Calculated properties

Cr/Pt(111) (single adatom) | r²SCAN+rVV10 | distance to the nearest Pt atom (at the easiest hop's saddle) 2.44 Å | height above the clean surface's outermost atom (at the easiest hop's saddle) 1.92 Å | Bader charge (at the easiest hop's saddle) 0.93 e | magnitude of its Hirshfeld spin moment (at the easiest hop's saddle) 4.02 μB
a-In–Ga–Zn–O with cation ratio In:Ga:Zn = 2:1:1, O atom (bonded to 2 In and 1 Ga; 3.47 Å from the defect) at an O vacancy with one H 2.1 Å away (charge -1; as H on metal; the missing O was bonded to 2 In and 1 Ga; the metals nearest to the vacant site are Ga at 1.5 Å, In at 1.7 Å, In at 2.3 Å, Ga at 3.8 Å and In at 3.9 Å) | DFT (r2SCAN) (remark: not checked against measurements; a learned potential made the glass; metals trap two of the electrons, and in HSE06 such forms are almost never as stable as charge +1; without the cell's charged background, about 0.2 eV higher per unit of positive charge; with the core hole its sign may differ) | initial-state O 1s binding-energy shift (relative to its element's mean in the defect-free film) -0.06 eV | initial-state O 1s binding-energy shift (relative to the same atom without the defect) 0.05 eV
p(2×2)-reconstructed Si(100) (initially bare, buckled dimers) after an uptake of 13.5 F atoms nm⁻², one impact of a neutral 75 eV Ar atom, incidence angle 0° from the normal, aiming point displaced 0.1 Å from the centre of the widest gap between the outermost atoms, closest approach of the incident line 1.44 Å to F 0.5 Å down and 0.89 Å to Si 3.5 Å down from the top, substrate temperature 0 K, depths taken below the uppermost host atom, with negative values above it | r²SCAN molecular dynamics (remark: one trajectory, not a mean) | gain in potential energy (at 511.3 fs) 14.37 eV
amorphous In-Zn oxide (In:Zn = 1:3), O atom (bonded to 4 Zn; 3.17 Å from the defect) at an O vacancy holding one H (charge +1; as H on metal; the missing O was bonded to 1 In and 3 Zn; nearest metals Zn at 1.8 Å, In at 2.1 Å, Zn at 2.5 Å, Zn at 2.6 Å and Zn at 2.9 Å) | LAK on r²SCAN geometries (remark: such values missed their lab check; a learned potential made the glass) | quadrupole coupling C_Q of ¹⁷O -1.93 MHz
O-site F in amorphous In-Zn mixed oxide ([In]:[Zn] = 1:1), O site, d(Zn–O) = 1.87, 1.95 Å and d(In–O) = 2.03 Å in the defect-free cell | DD-PBE0 (remark: a learned potential made the glass; not checked against measurements; one site in one model; one of its charges may have a lower form) | transition level below conduction band (+1/-1) -0.19 eV
an O vacancy in amorphous In-Sn-Zn oxide (In:Sn:Zn = 4:1:1), mean over sites, Fermi level at the conduction band minimum, against ½O2 | HISS (remark: a learned potential made the glass; not checked against measurements; some of its traps are shallow in r2SCAN, and may ionise in a larger cell; at some sites another trap is over 1 eV lower) | formation energy (charge 0) 3.70 eV
clean AlN(10-10), reaction Ga(C2H5)3(g) → Ga(C2H5)2* + C2H5* (dissociative adsorption; Ga(C2H5)2 goes to the N atom and C2H5 to the Al atom) at two top atoms that face each other across a trough (bare Al and bare N), 1.23 nm² cell | r²SCAN+rVV10 | Ga-N distance at the transition state (a bond that the reaction forms) 2.06 Å | C-Al distance at the transition state (a bond that the reaction forms) 2.17 Å | Ga-C distance at the transition state (a bond that the reaction breaks) 2.18 Å | lower bound on the transition state's imaginary frequency 462 cm-1
interstitial Zn near the interface of amorphous SiO2 on amorphous InGaZnO4 (model 2), 6.6 Å into the amorphous InGaZnO4 from interface 2, bonded to 4 O at charge +2, Fermi level at the VBM of amorphous InGaZnO4, against hcp Zn | HISS (remark: one site in one model; includes a wider rearrangement of the stack; the defect moves or rebonds away from this site; not converged with the cell's size; a hybrid's energy for a metal is a doubtful reference; not checked against measurements) | formation energy (charge +2) -6.68 eV
SiC [F-43m], in tension along [210], other stresses relaxed | DFT-PBEsol | true tensile stress (at 30% tensile strain) 57.6 GPa | true tensile stress (at 32.5% tensile strain) 56.6 GPa | true tensile stress (at 35% tensile strain) 55.1 GPa
one H substituting for O in amorphous In-Ga-Sn oxide (In:Ga:Sn = 1:1:1), Ga–H–Ga bridge in charge state -1, bonds of 1.67 and 1.76 Å, min. H···O separation 2.30 Å | DFT (r2SCAN) (remark: a learned potential made the glass; this method's wavenumbers just missed their lab check) | highest harmonic wavenumber of H 1759 cm-1 | Bader charge of H -0.49 e
Mo(110)-(2×1) with 0.5 ML of O in threefold hollow sites, C atom (in CH3; bonded to 3 H, and to 2 Mo of the surface) of reacted Hf(MeCp)2Me(OMe) (split into C13H17HfO (on Mo and O) and CH3 (on Mo)), coverage = 0.55/nm2 | r²SCAN ΔSCF on r²SCAN+rVV10 geometries (remark: its lab check passed, but had no case like this; other products may be lower) | core-level C 1s binding energy (from the Fermi level, calibrated to one measured line) 283.48 eV
clean Ge(100)-p(2×2) with buckled dimers, C atom (bonded to 3 H and C; one of 2 alike) of intact adsorbed Ru(EtCp)2, coverage = 0.78/nm2 | r²SCAN+rVV10 (remark: partly dissociated, with a bond stretched by over 18%) | bond length C-H 1.09 Å | bond length C-C 1.52 Å | height above the adsorbate-free surface's top heavy atom 2.7 Å
a-Ga-Zn-O (cation ratio Ga:Zn = 1:2), O atom (bonded to 4 Zn; 3.85 Å from the defect) at an O vacancy (charge 0; the missing O was bonded to 2 Ga and 2 Zn; nearest metals Ga at 1.5 Å, Zn at 1.5 Å, Ga at 1.9 Å, Zn at 2.9 Å and Ga at 3.5 Å) | DFT (r2SCAN) (remark: not checked against measurements; a learned potential made the glass; with the core hole its sign may differ) | initial-state O 1s binding-energy shift (relative to its element's mean in the defect-free film) 0.07 eV | initial-state O 1s binding-energy shift (relative to the same atom without the defect) 0.01 eV
β-ZrF4(100), ligand transfer F* + Al(CH3)3 → CH3* + AlF(CH3)2, which hands CH3 to a top Zr atom (originally bonded to 6 F; already with 1 CH3 in place of as many F), 1.54 nm² cell | rev-vdW-DF2//r²SCAN+rVV10 (remark: r2SCAN+rVV10 missed its lab check on barriers; a lower path may exist; a more strongly bound state lies off this path; the product has a lower form) | overall barrier (largest rise from any state to a later one, desorption included) 1.68 eV
the reaction AlH3(N(CH3)3)* → AlH3* + N(CH3)3* on Al/Ir-terminated IrAl(110) precovered with 3.9 Al per nm², 1.02 nm² cell | optB88-vdW//rev-vdW-DF2 (remark: the same calculation in rev-vdW-DF2 missed its lab check on clean surfaces' barriers; the surface itself rearranges; the barrier may be far too high, as the path may not begin at the reactant's lowest pose; only an estimate, as no saddle converged) | activation barrier from the adsorbed reactant 0.82 eV
WO2Cl2 on Si-terminated tetragonal WSi2(112) with 4.0 N(CH3)2 nm⁻² preadsorbed, A = 1.24 nm² | optB88-vdW//rev-vdW-DF2 (remark: the same calculation in rev-vdW-DF2 missed its lab check on clean surfaces; the surface itself rearranges; the layer rearranges into a higher form than its reference, and a lower one may exist) | adsorption energy (negative if bound) -1.62 eV
N2(ads) on Ru(0001) precovered with cyclopentadienyl (Cp) groups at 1.9 per nm², A = 1.59 nm² | rev-vdW-DF2 | shortest bond from adsorbate N to surface Ru 1.93 Å | N-N bond length within the adsorbate 1.13 Å
a-In-Zn-O (cation ratio In:Zn = 1:2), O vacancy with one H 3.9 Å away (charge 0; as H on metal; the missing O was bonded to 1 In and 3 Zn; the metals nearest to the vacant site are In at 1.9 Å, Zn at 1.9 Å, In at 2.4 Å, In at 2.6 Å and Zn at 3.2 Å) | HSE06 on r²SCAN geometries (remark: not checked against measurements; a learned potential made the glass; it may ionize in a larger cell; this form is never the stable one in HSE06) | standard deviation of the whole ESR pattern from In, Ga and H hyperfine splittings 205.3 mT | standard deviation of the whole ESR pattern from In, Ga and H hyperfine splittings (without the nucleus that adds most) 7.2 mT | participation ratio of the spin (as a share of a cell of about 160 atoms) 0.061
a-In-Ga-O (cation ratio In:Ga = 3:1), O atom (bonded to 2 In and 1 Ga; 3.29 Å from the defect) at an O vacancy (charge 0; the missing O was bonded to 2 In and 1 Ga; nearest metals In at 1.9 Å, In at 2.1 Å, Ga at 2.1 Å, In at 3.4 Å and In at 3.5 Å) | LAK on r²SCAN geometries (remark: such values missed their lab check; a learned potential made the glass; it may ionize in a larger cell) | quadrupole coupling C_Q of ¹⁷O 3.60 MHz
a-In–Ga–Zn–O with cation ratio In:Ga:Zn = 5:1:6, H atom (neighbours Zn at 1.60 Å (which has 3 O), Zn at 1.69 Å (4 O); nearest O at 2.27 and 2.57 Å) at an O vacancy with one H 2.4 Å away (charge 0; as H on metal; the missing O was bonded to 2 In and 2 Zn; the metals nearest to the vacant site are In at 1.8 Å, In at 2.0 Å, In at 2.5 Å, Zn at 2.5 Å and Zn at 2.8 Å) | HSE06 on r²SCAN geometries (remark: not checked against measurements; a learned potential made the glass; it may ionize in a larger cell; this form is never the stable one in HSE06) | isotropic ¹H hyperfine coupling 57.7 MHz | principal ¹H hyperfine value (smallest in size) 55.9 MHz | principal ¹H hyperfine value (middle in size) 56.0 MHz | principal ¹H hyperfine value (largest in size) 61.2 MHz
MgZnO2 [Pmc21], interstitial Ru, an ordered alloy, with the pure elements as reservoirs | hybrid DFT (HSE06) (remark: a lower state may be missing; a hybrid suits this metal reservoir poorly; not checked against measurements) | formation energy with Fermi level in mid gap 3.70 eV | most stable charge with Fermi level in mid gap 2 e | formation energy with Fermi level at valence band top (charge +4) -1.62 eV | formation energy with Fermi level at valence band top (charge +3) -1.27 eV | formation energy with Fermi level at valence band top (charge +2) -0.16 eV | formation energy with Fermi level at valence band top (charge 0) 6.13 eV
an N vacancy with added H near the interface of Al2SiO5 on GaN(0001), 0.8 Å into the GaN from interface 2, the N face, (000-1), of GaN against Al2SiO5 | DFT (r2SCAN) (remark: one site in one model; includes a wider rearrangement of the stack; the passivant doesn't stay bonded at the defect; its depth differs with its charge; not checked against measurements) | binding energy (positive if bound) relative to a free H atom (charge +2 before and after) 3.69 eV | binding energy (positive if bound) relative to a free H atom (Fermi level at the VBM of GaN) 3.59 eV | binding energy (positive if bound) relative to a free H atom (Fermi level at mid-gap of GaN) 2.67 eV
(10-10) face of beta-Si3N4 carrying 4.5 NH2 sites and 4.5 NH sites per nm², loss peak (mostly the symmetric N-H stretch of hydrogen-bonded NH2 bonded to Si) in the infrared difference spectrum (after less before, reacting groups only, field normal to the surface, 20 cm-1 line width) of the step N-H* + Hf(NMe2)4 → N-Hf(NMe2)3* + HNMe2, simulation cell of 1.3 nm² | r²SCAN+rVV10 (remark: not checked against measurements; the product may have lower forms) | infrared intensity lost (per cell, as that of one line of the same height) 9.6 km/mol
a-Al2O3/a-SiO2 stack, Si atom (bonded to 1 H at 1.47 Å and 3 O at 1.62 to 1.63 Å; bonded to the added H; 2.6 Å into the amorphous SiO2 from the interface) at interstitial H (charge -1; 3.8 Å into the amorphous SiO2 from the interface) in a stack | r²SCAN ΔSCF on HSE06 geometries (remark: atoms' shifts narrowly missed their lab check; one small model of the interface; atoms move off their sites; the frozen core made Si's shifts 12% too large in test molecules) | core-level Si 2p binding-energy shift (relative to the same atom without the defect) -1.49 eV
Si–C scission (cluster: Si(OH)3-CH3, model for: low-k OSG, etchant: aq. HF2⁻), 1 M etchant, 6 more waters treated explicitly, associative channel | ωB97M-V/SMD//B3LYP-D4 (remark: this method missed its lab check) | gas-phase electronic part of the Gibbs energy barrier at 25 °C 66.1 kJ/mol | continuum solvation part of the Gibbs energy barrier at 25 °C 25.1 kJ/mol | zero-point part of the Gibbs energy barrier at 25 °C 4.3 kJ/mol | thermal enthalpy part of the Gibbs energy barrier at 25 °C -0.1 kJ/mol | entropic (-TΔS) part of the Gibbs energy barrier at 25 °C 53.7 kJ/mol
SiHCl3(ads) → SiHCl2(ads) + Cl(ads) on CoSi2(111) (Si termination, Si precoverage 16.1 nm⁻²), A = 1.12 nm² | r²SCAN+rVV10//rev-vdW-DF2 (remark: the same calculation in rev-vdW-DF2 missed its lab check on clean surfaces' barriers) | activation barrier from the adsorbed reactant 0.75 eV | reverse activation barrier from the separately adsorbed products 1.76 eV | energy of the transition state relative to the gas-phase reactant 0.38 eV
a-SiO2 terminated by OH at an areal density of 4.1 nm⁻², band of the O-H stretch of hydrogen-bonded OH bonded to Si (the higher in wavenumber of 2 such; one mode per cell) at the reacting site before the step O-H* + O-MoCl4* → (O)2MoCl3* + HCl (earlier: MoCl5 binds at O-H and loses Cl as HCl), simulation cell of 1.5 nm² | r²SCAN+rVV10 (remark: such values missed their lab check in r2SCAN+rVV10; one small patch, and a learned potential made the glass) | harmonic wavenumber 3691 cm-1 | harmonic wavenumber with D in place of H 2691 cm-1
surface reaction SiF2N(CH3)2_ads → N(CH3)2_ads + SiF2_ads on Mo5Si3(110), Si termination | RPBE//rev-vdW-DF2 | activation barrier from the adsorbed reactant 0.52 eV
a-In-Zn-O (cation ratio In:Zn = 5:1), O atom (bonded to 3 In at 2.06 to 2.08 Å), no defects, quench #6 | LAK on r²SCAN geometries (remark: such values missed their lab check; a learned potential made the glass) | quadrupole coupling C_Q of ¹⁷O 2.04 MHz
monoclinic HfO2, Sr-for-Hf substitution, charge -1, spin 1/2, about C1 symmetry, nucleus: Hf with 7 O at 1.97 to 2.30 Å, 2.09 Å from the atom with the most spin | r²SCAN on HSE06 geometries (remark: this charge is never the stable one) | net spin on the atom (in its Voronoi cell) -0.011 electrons
bare Al(111) surface, band of the rock of CH3 bonded to Si (mixed with the antisymmetric Si-C stretch of CH3 bonded to Si; the 2nd highest in wavenumber of 3 such; 2 modes per cell) at the reacting site after the step SiMe3(NMe2) → SiMe3* + NMe2*, simulation cell of 1.1 nm² | r²SCAN+rVV10 (remark: such values missed their lab check in r2SCAN+rVV10; the product may have lower forms) | harmonic wavenumber (intensity-weighted mean) 721 cm-1
TiN [Fm-3m, #225], bound P–vacancy pair, with the vacancy on the N site,, P at a site neighboring 6 Ti | DFT (r2SCAN) | Bader charge of P -1.44 e | Bader volume of P 16.2 Å³